Relaxed structures from a DFT study of acetic acid adsorbed on amorphous Ta2O5 with 4.7 OH per nm²

They can include metastable forms and reference structures, such as a clean host or a free molecule. Learned potentials proposed many of the starting structures, and made any amorphous part.

A slab (C2H16O68Ta24), relaxed in r2SCAN+rVV10 with the first 49 atoms held:
110
Lattice="11.1278 0 0 -0.443 11.4116 0 0 0 33" pbc="T T F"
H 3.724 9.519 5
H 2.882 7.387 5.176
O 2.842 9.295 5.318
O 2.924 6.495 5.567
H 0.595 9.244 5.573
H 1.855 0.684 6.546
O 0.745 9.534 6.479
H 6.773 5.905 6.679
O 9.882 7.999 6.74
O 7.698 6.181 6.752
O 4.599 10.291 6.785
O 2.536 0.328 7.125
O 4.84 5.154 7.054
Ta 2.679 9.712 7.248
Ta 3.183 6.081 7.387
O 7.596 0.341 7.471
O 9.711 10.951 7.577
H 5.228 4.593 7.747
O 1.61 5.16 7.701
O 10.525 2.332 7.774
O 10.202 5.142 7.752
Ta 9.133 6.652 7.841
O 3.209 7.957 7.753
Ta 5.841 0.005 8.033
O 1.934 2.64 7.963
Ta 10.502 9.309 8.037
O 4.866 1.625 8.154
Ta 9.224 1.087 8.33
Ta 0.371 3.85 8.551
O 7.918 2.576 8.663
O 1.227 9.525 8.707
Ta 3.028 1.444 8.814
O 8.508 8.423 8.819
O 3.427 10.754 8.916
O -0.254 7.551 9.128
O 3.652 5.793 9.381
O 8.093 5.995 9.474
O 5.946 4.169 9.618
O 5.814 10.594 9.649
Ta 7.89 4.029 9.814
O 9.86 3.814 9.904
O 9.649 0.663 10.041
O 5.704 8.032 9.97
O 10.435 9.963 10.014
O 1.763 1.004 10.234
O 3.557 2.826 10.165
O 1.224 3.877 10.188
Ta 7.494 7.897 10.373
O 2.809 8.551 10.393
Ta 0.811 8.475 10.523
Ta 4.342 4.613 10.55
Ta 4.381 9.511 10.611
Ta 0.232 0.018 11.219
O 1.254 6.73 11.335
O 7.722 9.41 11.46
O 3.794 11.201 11.524
O -0.051 2.033 11.578
O 7.975 3.522 11.573
Ta 1.942 2.72 11.719
O 1.012 10.006 11.7
O 10.289 8.087 11.76
O 5.399 5.51 11.879
Ta 9.989 3.573 12.031
O 2.939 4.597 11.972
O 9.977 5.427 12.012
O 7.734 6.833 12.005
O 4.799 8.949 12.335
O 3.561 2.296 12.698
O 9.724 11.104 12.707
O 1.635 0.87 12.764
O 0.797 3.928 12.837
Ta 1.685 5.857 12.896
Ta 3.495 0.38 13.089
Ta 9.665 7.003 13.107
Ta 8.205 10.162 13.156
O 6.742 11.34 13.234
Ta 6.527 5.91 13.336
O 3.007 7.1 13.342
O 9.315 3.172 13.714
O 0.19 6.606 13.942
O 8.673 8.491 13.961
O 2.926 10.055 13.987
O 6.354 4.265 14.247
O 8.376 5.713 14.201
Ta 4.023 8.52 14.155
O 5.635 7.18 14.267
O 4.849 0.8 14.451
H 3.179 4.515 14.83
O 2.358 5.024 14.874
Ta 6.573 0.402 15.062
Ta 8.079 3.866 15.099
O 5.47 9.684 15.053
H 10.458 1.078 15.186
O 8.009 10.745 15.169
O 7.401 2.061 15.295
H 1.686 4.429 15.355
H 6.13 9.101 15.446
O 3.399 7.935 15.862
H 8.376 10.266 15.916
O 0.902 3.336 16.041
C 10.88 2.907 16.126
H 2.994 7.082 16.051
C 10.637 1.43 16.207
O 9.828 3.673 16.166
H 0.39 0.924 16.597
H 9.75 1.204 16.796
O 7.54 4.611 16.768
O 6.347 0.106 16.941
H 5.448 10.768 17.328
H 8.118 4.702 17.528

A slab (C2H16O68Ta24), relaxed in r2SCAN+rVV10 with the first 49 atoms held:
110
Lattice="11.1278 0 0 -0.443 11.4116 0 0 0 33" pbc="T T F"
H 3.724 9.519 5
H 2.882 7.387 5.176
O 2.842 9.295 5.318
O 2.924 6.495 5.567
H 0.595 9.244 5.573
H 1.855 0.684 6.546
O 0.745 9.534 6.479
H 6.773 5.905 6.679
O 9.882 7.999 6.74
O 7.698 6.181 6.752
O 4.599 10.291 6.785
O 2.536 0.328 7.125
O 4.84 5.154 7.054
Ta 2.679 9.712 7.248
Ta 3.183 6.081 7.387
O 7.596 0.341 7.471
O 9.711 10.951 7.577
H 5.228 4.593 7.747
O 1.61 5.16 7.701
O 10.525 2.332 7.774
O 10.202 5.142 7.752
Ta 9.133 6.652 7.841
O 3.209 7.957 7.753
Ta 5.841 0.005 8.033
O 1.934 2.64 7.963
Ta 10.502 9.309 8.037
O 4.866 1.625 8.154
Ta 9.224 1.087 8.33
Ta 0.371 3.85 8.551
O 7.918 2.576 8.663
O 1.227 9.525 8.707
Ta 3.028 1.444 8.814
O 8.508 8.423 8.819
O 3.427 10.754 8.916
O -0.254 7.551 9.128
O 3.652 5.793 9.381
O 8.093 5.995 9.474
O 5.946 4.169 9.618
O 5.814 10.594 9.649
Ta 7.89 4.029 9.814
O 9.86 3.814 9.904
O 9.649 0.663 10.041
O 5.704 8.032 9.97
O 10.435 9.963 10.014
O 1.763 1.004 10.234
O 3.557 2.826 10.165
O 1.224 3.877 10.188
Ta 7.494 7.897 10.373
O 2.809 8.551 10.393
Ta 0.808 8.439 10.543
Ta 4.332 4.61 10.555
Ta 4.377 9.515 10.614
Ta -0.212 11.408 11.218
O 1.227 6.768 11.417
O 7.711 9.414 11.458
O 3.755 11.195 11.529
O -0.043 2.028 11.552
O 8.012 3.522 11.586
Ta 1.955 2.705 11.714
O 10.212 8.104 11.712
O 0.994 9.988 11.721
O 5.389 5.465 11.914
Ta 10.055 3.606 11.955
O 2.929 4.586 11.972
O 9.979 5.443 11.973
O 7.694 6.829 11.997
O 4.826 8.995 12.339
O 3.573 2.271 12.667
O 9.702 11.117 12.701
O 1.613 0.869 12.767
O 0.79 3.921 12.826
Ta 1.757 5.845 12.999
Ta 3.463 0.366 13.099
Ta 9.66 7.02 13.082
O 3.121 7.106 13.212
Ta 8.195 10.152 13.156
O 6.697 11.284 13.243
Ta 6.498 5.946 13.351
O 9.408 3.151 13.725
O 0.164 6.672 13.912
O 8.661 8.486 13.964
O 2.892 10.043 14.003
O 8.367 5.674 14.119
Ta 4.012 8.522 14.142
O 5.693 7.27 14.269
O 6.307 4.361 14.402
O 4.816 0.775 14.467
H 11.008 1.069 14.852
Ta 8.085 3.775 14.884
O 2.206 5.258 14.883
Ta 6.529 0.353 15.066
O 5.411 9.688 15.138
O 7.364 2.032 15.194
H 2.349 3.562 15.181
O 8.003 10.748 15.173
O 2.03 2.626 15.336
H 1.429 5.155 15.459
H 6.078 9.092 15.5
C 0.812 2.671 15.844
H 2.998 6.862 15.761
O 3.344 7.774 15.755
C 0.133 1.345 15.88
H 8.374 10.271 15.919
O 0.299 3.722 16.226
H 0.811 0.581 16.261
H 10.353 1.393 16.477
H 9.787 3.995 16.64
O 8.806 4.135 16.558
O 6.363 0.161 16.963
H 5.497 10.857 17.439

A slab (C2H16O68Ta24), relaxed in r2SCAN+rVV10 with the first 49 atoms held:
110
Lattice="11.1278 0 0 -0.443 11.4116 0 0 0 33" pbc="T T F"
H 3.724 9.519 5
H 2.882 7.387 5.176
O 2.842 9.295 5.318
O 2.924 6.495 5.567
H 0.595 9.244 5.573
H 1.855 0.684 6.546
O 0.745 9.534 6.479
H 6.773 5.905 6.679
O 9.882 7.999 6.74
O 7.698 6.181 6.752
O 4.599 10.291 6.785
O 2.536 0.328 7.125
O 4.84 5.154 7.054
Ta 2.679 9.712 7.248
Ta 3.183 6.081 7.387
O 7.596 0.341 7.471
O 9.711 10.951 7.577
H 5.228 4.593 7.747
O 1.61 5.16 7.701
O 10.525 2.332 7.774
O 10.202 5.142 7.752
Ta 9.133 6.652 7.841
O 3.209 7.957 7.753
Ta 5.841 0.005 8.033
O 1.934 2.64 7.963
Ta 10.502 9.309 8.037
O 4.866 1.625 8.154
Ta 9.224 1.087 8.33
Ta 0.371 3.85 8.551
O 7.918 2.576 8.663
O 1.227 9.525 8.707
Ta 3.028 1.444 8.814
O 8.508 8.423 8.819
O 3.427 10.754 8.916
O -0.254 7.551 9.128
O 3.652 5.793 9.381
O 8.093 5.995 9.474
O 5.946 4.169 9.618
O 5.814 10.594 9.649
Ta 7.89 4.029 9.814
O 9.86 3.814 9.904
O 9.649 0.663 10.041
O 5.704 8.032 9.97
O 10.435 9.963 10.014
O 1.763 1.004 10.234
O 3.557 2.826 10.165
O 1.224 3.877 10.188
Ta 7.494 7.897 10.373
O 2.809 8.551 10.393
Ta 0.813 8.418 10.549
Ta 4.326 4.614 10.55
Ta 4.356 9.55 10.644
Ta -0.193 11.4 11.207
O 1.23 6.752 11.404
O -0.05 2.035 11.538
O 7.722 9.406 11.469
O 8.014 3.522 11.593
O 3.721 11.159 11.638
Ta 1.952 2.705 11.701
O 10.203 8.094 11.726
O 0.975 9.958 11.737
O 2.92 4.594 11.937
O 5.377 5.498 11.896
Ta 10.045 3.586 11.97
O 9.983 5.426 12
O 7.702 6.816 12.007
O 4.851 8.965 12.351
O 1.622 0.867 12.683
O 3.569 2.3 12.715
O 9.742 11.116 12.711
O 0.801 3.904 12.84
Ta 1.753 5.822 13.022
Ta 9.672 7.007 13.094
Ta 3.459 0.443 13.22
O 3.065 7.152 13.234
Ta 8.253 10.132 13.155
Ta 6.509 5.919 13.322
O 6.798 11.312 13.264
O 9.427 3.137 13.754
O 0.176 6.665 13.927
O 8.673 8.461 13.987
O 2.904 10.008 14.037
Ta 4.048 8.496 14.135
O 8.359 5.656 14.161
O 6.321 4.243 14.261
O 5.688 7.198 14.287
O 4.956 0.771 14.464
O 2.4 5.199 14.775
Ta 8.057 3.764 14.876
H 1.454 10.111 14.882
Ta 6.629 0.313 15.094
O 2.339 0.94 15.135
H 2.207 4.327 15.13
O 5.491 9.665 15.115
O 8.097 10.719 15.189
O 7.45 2.014 15.306
H 10.612 1.35 15.357
O 0.66 10.499 15.354
C 1.311 0.368 15.52
H 6.141 9.052 15.48
H 3.053 6.883 15.826
O 3.393 7.793 15.789
H 8.454 10.171 15.893
C 0.195 1.112 16.157
H 0.56 2.042 16.585
O 8.596 4.236 16.628
H 10.806 0.507 16.898
O 6.443 0.086 16.998
H 8.435 3.709 17.415
H 5.546 10.769 17.426

A slab (C2H16O68Ta24), relaxed in r2SCAN+rVV10 with the first 49 atoms held:
110
Lattice="11.1278 0 0 -0.443 11.4116 0 0 0 33" pbc="T T F"
H 3.724 9.519 5
H 2.882 7.387 5.176
O 2.842 9.295 5.318
O 2.924 6.495 5.567
H 0.595 9.244 5.573
H 1.855 0.684 6.546
O 0.745 9.534 6.479
H 6.773 5.905 6.679
O 9.882 7.999 6.74
O 7.698 6.181 6.752
O 4.599 10.291 6.785
O 2.536 0.328 7.125
O 4.84 5.154 7.054
Ta 2.679 9.712 7.248
Ta 3.183 6.081 7.387
O 7.596 0.341 7.471
O 9.711 10.951 7.577
H 5.228 4.593 7.747
O 1.61 5.16 7.701
O 10.525 2.332 7.774
O 10.202 5.142 7.752
Ta 9.133 6.652 7.841
O 3.209 7.957 7.753
Ta 5.841 0.005 8.033
O 1.934 2.64 7.963
Ta 10.502 9.309 8.037
O 4.866 1.625 8.154
Ta 9.224 1.087 8.33
Ta 0.371 3.85 8.551
O 7.918 2.576 8.663
O 1.227 9.525 8.707
Ta 3.028 1.444 8.814
O 8.508 8.423 8.819
O 3.427 10.754 8.916
O -0.254 7.551 9.128
O 3.652 5.793 9.381
O 8.093 5.995 9.474
O 5.946 4.169 9.618
O 5.814 10.594 9.649
Ta 7.89 4.029 9.814
O 9.86 3.814 9.904
O 9.649 0.663 10.041
O 5.704 8.032 9.97
O 10.435 9.963 10.014
O 1.763 1.004 10.234
O 3.557 2.826 10.165
O 1.224 3.877 10.188
Ta 7.494 7.897 10.373
O 2.809 8.551 10.393
Ta 4.326 4.613 10.552
Ta 0.805 8.424 10.551
Ta 4.371 9.521 10.591
Ta -0.219 11.404 11.225
O 1.24 6.763 11.418
O 7.694 9.392 11.486
O 3.761 11.181 11.518
O -0.042 2.029 11.552
O 8.007 3.519 11.59
Ta 1.953 2.712 11.713
O 10.221 8.091 11.722
O 0.996 9.989 11.717
O 5.372 5.532 11.87
Ta 10.043 3.589 11.977
O 2.924 4.591 11.956
O 9.978 5.426 11.989
O 7.718 6.809 11.987
O 4.849 9.002 12.338
O 3.567 2.258 12.662
O 9.684 11.1 12.696
O 1.604 0.87 12.778
O 0.796 3.914 12.85
Ta 1.739 5.825 13.029
Ta 3.446 0.351 13.084
Ta 9.655 7.009 13.087
Ta 8.183 10.146 13.187
O 6.683 11.297 13.245
Ta 6.502 5.945 13.309
O 3.043 7.164 13.273
O 9.404 3.147 13.743
O 0.15 6.642 13.926
O 8.668 8.47 13.965
O 2.863 10.021 13.974
Ta 4.046 8.55 14.084
O 8.341 5.66 14.155
O 5.702 7.261 14.225
O 6.269 4.289 14.252
O 4.764 0.774 14.475
Ta 8 3.742 14.843
O 2.365 5.275 14.824
Ta 6.48 0.304 15.057
O 5.346 9.718 15.133
O 7.335 2.018 15.182
O 7.946 10.677 15.193
H 1.935 4.574 15.32
H 3.097 6.864 15.706
O 3.571 7.713 15.828
H 5.822 9.227 15.867
H 8.126 10.035 15.89
O 8.513 4.173 16.619
H 4.723 7.293 16.746
O 6.404 0.148 16.958
O 6.676 8.695 17.077
H 8.422 3.548 17.343
O 5.426 6.854 17.364
H 6.069 10.77 17.495
C 6.495 7.567 17.555
H 8.157 6.295 17.733
C 7.538 6.907 18.395
H 8.167 7.654 18.87
H 7.085 6.245 19.13
